First-principles data

Si(111):H (one H per top Si atom) after exchange of 5.2 H per nm² for Cl, one impact of a neutral 50 eV Ar atom, incident along the normal, on a line that passes 1.16 Å from Cl 2.0 Å above the top and 1.16 Å from Si 0.1 Å below the top, slab at 0 K, at the moment of the greatest force on the projectile by r²SCAN molecular dynamics (remark: the slab is thin for this impact; one trajectory, not a mean) → depth of the incident particle beneath the highest host atom (negative when above) -2.78 Å
Zn2SnO4 (P4122), interstitial C, with the pure elements as reservoirs by rev-vdW-DF2 with HSE06 band edges (remark: a lower state may be missing; an unsure finite-size correction; not checked against measurements) → formation energy ΔEf with the Fermi level at the center of the bandgap 1.44 eV, thermodynamically stable charge state at EF = E_VBM + Eg/2 4 e
β-Si3N4(0001) with mixed NH2 (6.0 per nm²) and NH (6.0 per nm²) termination, reaction N-H* + VO(OiPr)3 → N-VO(OiPr)2* + iPrOH (first ligand exchange), 1.50 nm² cell by HSE06-D3(BJ)//r²SCAN+rVV10 (remark: r2SCAN+rVV10 missed its lab check on barriers) → activation barrier relative to the adsorbed state 1.15 eV, transition state energy with respect to the isolated reactants 0.14 eV, Ea,rev (from adsorbed products) 0.90 eV, overall activation energy, largest rise from any state to a later one, with desorption included 1.15 eV
fluorinated monoclinic HfO2(001), with 7.6 bridging F per nm², then modified (added HF: 5.7 per nm²), recoil ejection of H2O from the surface, kick along the outward normal to the group H2O as a whole, which has 1 O-Hf bond to the surface and whose O lies 0.31 Å below the highest atom, 1.06 nm² cell at 0 K, one trajectory after a recoil of 1.552 eV by r²SCAN molecular dynamics (remark: may be off, as the trajectory didn't conserve energy well) → vertical displacement of H2O at 13.3 fs 0.51 Å, vertical displacement of H2O at 29.8 fs 1.02 Å, vertical displacement of H2O at 50.8 fs 1.53 Å, vertical displacement of H2O at 73.3 fs 2.01 Å, vertical displacement of H2O at 100.3 fs 2.50 Å, vertical displacement of H2O at 130.3 fs 3.00 Å
interfacial Ni in the Rh(111)/N-TaN(0001) coincidence interface (N-terminated TaN, WC structure type), substituting for Rh 0.8 Å from the interface plane, one solute atom per 1.00 nm², matched at 16:13 surface cells, rotated by 13.9°, TaN strained by 1.5% and 1.5% by r2SCAN (remark: not checked against measurements; an idealized interface, with no sites tried inside the TaN) → energy of the segregated solute minus that of the solute on a substitutional site in bulk Rh -0.33 eV
anatase TiO2(001) after O-to-Cl exchange of 5.5 O atoms/nm² (2 Cl per O removed), starting from the clean surface, 1.28 nm² cell by r²SCAN+rVV10 (remark: a rebuilt layer, which a real surface needn't reach; the starting surface has a lower form) → avg. Bader partial charge prior to modification, surface Ti binding 1 added Cl 2.32 e, mean Bader charge of surface Ti bonded to 1 added Cl, after modification 2.28 e, initial mean bond distance to back-bonded O neighbors, intact bonds, for surface Ti that takes up 1 added Cl 1.927 Å, post-modification average Ti–O back-bond distance (unbroken bonds) at surface Ti sites with 1 added Cl 1.909 Å
Si-terminated bare CoSi2(111) surface (outermost trilayer Si-Co-Si), surface Co atom (bonded to 7 Si, and to Cl of the adsorbate; 0.5 Å below the adsorbate-free surface's top heavy atom; one of 2 alike) beside reacted SnCl4 (split into Cl2Sn (on Co and Si) and 2 × Cl (on Co and Si)), coverage 0.91 per nm² by RPBE ΔSCF on r²SCAN+rVV10 geometries (remark: its lab check passed, but had no case like this; other products may be lower) → ΔEB(Co 2p3/2) relative to the substrate line -0.23 eV
amorphous Ga-Zn-O with Ga:Zn = 1:1, O vacancy holding one H (charge 0; as H on metal; the missing O was bonded to 2 Ga and 1 Zn; nearest metals Ga at 1.7 Å, Ga at 1.9 Å, Zn at 2.3 Å, Zn at 3.0 Å and Zn at 3.3 Å) by LAK on r²SCAN geometries (remark: not checked against measurements; a learned potential made the glass; it may ionize in a larger cell; this form is never the stable one in HSE06) → In, Ga and H hyperfine-induced ESR width (SD of the full spectrum about its centre) 44.2 mT, standard deviation σ of the entire In, Ga and H hyperfine pattern in ESR after removing the nucleus with the largest contribution 26.6 mT, fractional spin participation ratio in a supercell of approximately 160 atoms 0.056
amorphous In-Ga oxide (In:Ga = 1:2), O atom (bonded to 1 In and 2 Ga; 2.69 Å from the defect) (the lower in shift of 2 such) at an O vacancy holding one H (charge +1; as H on metal; the missing O was bonded to 3 Ga; nearest metals Ga at 1.9 Å, Ga at 2.3 Å, Ga at 2.7 Å, Ga at 2.9 Å and Ga at 2.9 Å) by r2SCAN (remark: not checked against measurements; a learned potential made the glass; without the cell's charged background, about 0.2 eV higher per unit of positive charge; with the core hole its sign may differ) → ΔEB(O 1s, initial state) with respect to the pristine-film O average -0.14 eV, ΔEB(O 1s, initial state) with respect to the same site in the defect-free cell 0.26 eV
zinc-blende GaAs, F_i defect, charge +1, no free-carrier scattering, 1e20 defects/cm³ by r²SCAN + T-matrix and Boltzmann transport (remark: this method missed its lab check on dopants that give free carriers; the defect's scattering is probably a little low; rough, as an atom is too loosely held to be harmonic; its structure depends on the supercell's size) → mode-averaged phonon-defect scattering rate at 0.5 THz with only the interatomic force constants (IFCs) perturbed 0.070 ns⁻¹, mode-averaged phonon-defect scattering rate at 1 THz with only the interatomic force constants (IFCs) perturbed 110 ns⁻¹, mode-averaged phonon-defect scattering rate at 1.5 THz with only the interatomic force constants (IFCs) perturbed 25 ns⁻¹, mode-averaged phonon-defect scattering rate at 2 THz with only the interatomic force constants (IFCs) perturbed 47 ns⁻¹, mode-averaged phonon-defect scattering rate at 3 THz with only the interatomic force constants (IFCs) perturbed 38 ns⁻¹, mode-averaged phonon-defect scattering rate at 4 THz with only the interatomic force constants (IFCs) perturbed 6.5 ns⁻¹
rutile TiO2 with 2 La for Ti and 1 W for Ti in 16 formula units, lowest arrangement found, stress-free, space group P1, the ideal rutile cell's axes a ≤ b by PBEsol (remark: not checked against measurements; the rutile cell is partly reconstructed; the rutile cell can't hold a distortion that may lower it) → a-axis lattice constant 4.761 Å, b 4.763 Å, lattice parameter c 3.105 Å, formula unit volume Vfu 34.95 Å³, maximum absolute deviation of the lattice angles α, β, γ from 90° 5.2 deg
zinc-blende GaP (F-43m), Mg_Ga-V_P associate, charge -2, atom: Ga with 3 P at 2.43 to 2.52 Å and 1 Mg at 2.87 Å, 2.0 Å from the defect by PBEsol ΔSCF on r²SCAN geometries (remark: such values missed their lab check, which had only other elements; one k-point can split like atoms by about 0.3 eV) → Ga 2p XPS chemical shift relative to the defect-free host -1.31 eV
reaction Ru(C6H6)(chd)* → Ru(C6H6)* + chd* on Al-terminated RuAl(100) precovered with 14.9 Al per nm², 1.61 nm² cell, chd: 1,3-cyclohexadiene by harmonic transition-state theory on RPBE//rev-vdW-DF2 (remark: the barrier may be too high, as the path starts above the reactants' lowest state; the layer is metastable; no saddle, and the path may rise further; may be too fast, as any rise to the separated fragments isn't counted) → base-10 logarithm of the reactive sticking coefficient at 300 °C -31.8
cubic AlIn3As4 (P-43m), Er_Al defect, an ordered alloy, with the pure elements as reservoirs by r²SCAN+rVV10 with HSE06 band edges (remark: the guest's 4f shell is frozen; not checked against measurements) → formation energy ΔEf with the Fermi level at the center of the bandgap -0.76 eV, thermodynamically stable charge state at EF = E_VBM + Eg/2 0.00 e
gaseous In2(C7H10F6NO2)2(Me)4 (C7H10F6NO2 has SMILES COCCNCC([O-])(C(F)(F)F)C(F)(F)F), from the crystal with space group P21/c, 2 formula units per primitive cell by rev-vdW-DF2 → lowest vibrational frequency in the harmonic approximation 7 cm⁻¹
gas-phase dissociative electron attachment e⁻ + Zr(SiH3)(NMe2)3 → Zr(NMe2)3⁻ + SiH3 by r²SCAN-D4//ωB97X-D3(BJ) (remark: not checked against measurements) → reaction threshold energy from thermochemistry at 0 K 2.63 eV
bare Ge(100), with buckled dimers (p(2×2)), reaction NH3 → NH2* + H* (dissociative adsorption), 1.28 nm² cell by RPBE//r²SCAN+rVV10 (remark: r2SCAN+rVV10 missed its lab check on barriers) → activation barrier relative to the adsorbed state 1.29 eV, transition state energy with respect to the isolated reactants 0.65 eV, activation energy for the back reaction 0.80 eV
amorphous 2:1:1 indium-gallium-zinc oxide, H atom (neighbours In at 1.77 Å (which has 5 O); nearest O at 2.47 and 2.50 Å) at an O vacancy with one H 2.6 Å away (charge -1; as H on metal; the missing O was bonded to 3 In; the metals nearest to the vacant site are In at 1.7 Å, In at 1.8 Å, In at 2.3 Å, In at 3.1 Å and Ga at 3.4 Å) by HSE06 on r²SCAN geometries (remark: such values missed their lab check, which had only other elements; a learned potential made the glass; it may ionize in a larger cell; metals trap two of the electrons, and in HSE06 such forms are almost never as stable as charge +1) → ²H QCC (C_Q) 0.052 MHz, ηQ 0.16
near-interfacial H_i defect in an a-HfO2/a-SiO2 stack, 0.1 Å into the amorphous HfO2 from interface 1, bonded to 1 O at charge +1, bonded to 1 Si at charge -1 by HSE06 (remark: one site in one model; the H stays a proton, with its electrons on the stack's own atoms; this method missed its lab check) → isotropic part of the 177Hf hyperfine tensor at the atom with the largest spin, charge state 0 35.0 MHz
amorphous Al2O3 film on amorphous InGaZn4O7, O atom (bonded to 3 Al at 1.79 to 1.93 Å; 3.6 Å into the amorphous Al2O3 from the interface) in a stack by HSE06 ΔSCF (remark: atoms' shifts narrowly missed their lab check; one small model of the interface) → core-level shift (CLS) of O 1s from its mean binding energy at interior sites of the amorphous Al2O3 0.20 eV
single interstitial Zr atom in a-HfO2, charge 0, mean over cells' lowest sites by r2SCAN (remark: a learned potential made the glass; charge or spin leaves the guest in some cells) → q_Bader(Zr) 1.92 e, net magnetic moment (spin) 0.0 Bohr magnetons
α-quartz SiO2(0001) with 9.7 geminal silanols per nm², band of the symmetric C-H stretch of CH3 bonded to Si (3 modes per cell) at the reacting site after the step O-H* + SiMe3(NMe2) → O-SiMe3* + HNMe2, 1.4 nm² cell by r²SCAN+rVV10 (remark: the product may have lower forms) → mean length of the bonds involved in the stretch 1.094 Å, bond-projected interatomic force constant in Cartesian coordinates 30.1 eV/Å²
non-defective Si-O bond near the interface of a HfO2/SiO2 bilayer on Si(110), 1.0 Å into the amorphous SiO2 from interface 1, the upper (110) face of Si against SiO2, total charge 0, reaction: among the atoms of Si-O + HF, a step that breaks O-H and F-H and forms O-H, Si-F, O-Hf and Si-F by r²SCAN+rVV10 + transition-state theory with a kT/h prefactor (remark: one path at one site in one model; a more direct path may be much lower; not checked against measurements) → log10 of the zero-point-energy-corrected forward reaction frequency in Hz (s⁻¹) at 125 °C 2.4, log10 of the zero-point-energy-corrected forward reaction frequency in Hz (s⁻¹) at 400 °C 6.9, log10 kr (s⁻¹, ZPE-corrected, T = 125 °C) 8.8, log10 kr (s⁻¹, ZPE-corrected, T = 400 °C) 10.7
the reaction Al(iPr-amd)Cl* → Al(iPr-amd)* + Cl* on Al/Cu-terminated η2-CuAl(001) (axes b < c < a), iPr-amd: N,N'-diisopropylacetamidinate by harmonic transition-state theory on r²SCAN+rVV10//rev-vdW-DF2 (remark: the same calculation in rev-vdW-DF2 missed its lab check on barriers) → log10 of the forward rate coefficient in s⁻¹ at 200 °C 2.2, log10 of the forward rate coefficient in s⁻¹ at 300 °C 4.4, log10 of the forward rate coefficient in s⁻¹ at 400 °C 6.0, base-10 logarithm of the per-site reverse rate constant in s⁻¹ at 300 °C and unit coverages 10.0
rhombohedral YOF (R-3m), interstitial Li by HSE06 (remark: this charge state isn't settled) → nearest-neighbour Li–F distance, charge state -1 2.00 Å
amorphous 3:1:2 indium-gallium-zinc oxide, O atom (bonded to 1 In and 2 Ga; 3.21 Å from the defect) at interstitial H (charge +1; as a hydroxyl; nearest metals Zn at 2.3 Å, Zn at 2.5 Å, Zn at 2.8 Å, Ga at 3.1 Å and Zn at 3.1 Å) by r2SCAN (remark: such values missed their lab check; a learned potential made the glass) → NQCC C_Q for ¹⁷O 5.74 MHz, ηQ 0.28
aqueous oxidation of the Si-Si bond of SiF3-SiH2BH3⁻ (a cluster model of boron-doped silicon) by HO2⁻, 3 further explicit waters, etchant at 1 mol/L, multistep oxidation by B3LYP-D4/C-PCM (remark: this method missed its lab check; continuum solvation is poor at so high a charge) → G(top) − G(bottom) at 25 °C for the two points that set the ωB97M-V barrier 18.3 kJ/mol
amorphous Al2O3 surface at a coverage of 7.2 OH per nm², C atom (bonded to O and 3 C; one of 4 alike) of intact adsorbed Hf(OtBu)4, coverage 0.45 per nm² by PBEsol ΔSCF on r²SCAN+rVV10 geometries (remark: its lab check passed, but had no case like this; one small patch, and a learned potential made the glass; the surface is metastable, as it has a lower form; partly dissociated, with a bond stretched by over 18%; a bond of the surface opens) → C 1s core-level binding energy (CLBE, from the surface's pre-adsorption vacuum level, aligned to one measured peak) 291.44 eV
clean Ru(0001), C atom (bonded to 3 H and C; one of 12 alike) of intact adsorbed Hf(OtBu)4, coverage 0.63 per nm² by RPBE ΔSCF on r²SCAN+rVV10 geometries (remark: its lab check passed, but had no case like this) → C 1s binding energy (referenced to the Fermi level, calibrated to one measured line) 284.41 eV
amorphous Ga-Zn-O with Ga:Zn = 2:1, Ga atom (bonded to 5 O; 3.17 Å from the defect) at interstitial H (charge +1; as a hydroxyl; nearest metals Ga at 2.3 Å, Zn at 2.5 Å, Zn at 2.5 Å, Ga at 2.9 Å and Ga at 3.1 Å) by LAK on r²SCAN geometries (remark: such values missed their lab check; a learned potential made the glass; the sign means little, as η is near 1) → nuclear quadrupole coupling constant C_Q of ⁷¹Ga 21.2 MHz
amorphous 2:3:1 indium-gallium-zinc oxide, O atom (bonded to 3 In and 1 Zn; 2.91 Å from the defect) at an O vacancy holding two H (charge +2; as one H on metal and a hydroxyl; the missing O was bonded to 1 In and 2 Ga; nearest metals Ga at 1.9 Å, In at 2.1 Å, Ga at 2.5 Å, In at 3.1 Å and Ga at 3.5 Å) by r2SCAN (remark: such values missed their lab check; a learned potential made the glass) → NQCC C_Q for ¹⁷O -2.26 MHz, ηQ 0.73
4H-SiC, Mg_Si-C_i associate, on the quasi-cubic site of Si, net spin 1 μB at charge -1 and 0 μB at charge -2 by HISS (remark: such barriers missed their lab check, and real ones can be far lower) → classical barrier to electron trapping by the defect in charge state -1, from configuration-coordinate curves 0.03 eV, electron capture barrier from Marcus theory (initial charge state -1) 0.02 eV, Marcus hole-capture barrier, q = -2 2.20 eV